At the r2SCAN ΔSCF on r2SCAN+rVV10 geometries level, a surface Ga atom (bonded to 3 As, and to N of the adsorbate; 0.1 Å below the adsorbate-free surface's top heavy atom; one of 2 alike) beside the adsorbed product of the step Ti(NMe2)4 → Ti(NMe2)3* + NMe2* on bare GaAs(110) (coverage 0.74 per nm²) (remark: its lab check passed, but had no case like this; the product may have lower forms) shows an EB(Ga 2p3/2) − EB(substrate Ga 2p3/2) of -0.22 eV, an initial-state Ga 2p3/2 chemical shift referenced to the substrate signal of -0.54 eV and a final-state component of the Ga 2p3/2 CLS (referenced to the substrate line) of 0.32 eV.